Q: What does r2SCAN give for BaNiIr [Imma]?
A: The largest atomic magnetic moment is 0.33 μ_B, the saturation magnetization is 0.06 T, the magnitude of the spin polarization at the Fermi level is 15 % and the ferromagnetic stabilization energy relative to the lowest competing magnetic order is 8 meV per magnetic atom.

Task: estimate the r2SCAN, against HSE06's band edges result for Cu_i in CaMg3O4 [R-3m].
Answer: deepest defect energy level (above the VBM or below the CBM, whichever is closer) 1.24 eV